First-principles data

Calculations on Hf₈C₄N (space group R3̄m) with DFT (r2SCAN) yield a compression modulus of 180 GPa.
With DFT (r2SCAN), we obtain for GdPtSbO₆ (space group P312) a compression modulus of 161 GPa.
With DFT (r2SCAN), we obtain for Ba12Cu6Al (space group Im-3) a compression modulus of 14 GPa.
Calculations on TiVRu₂ (space group Fm3̄m) with DFT (r2SCAN) yield a compression modulus of 240 GPa.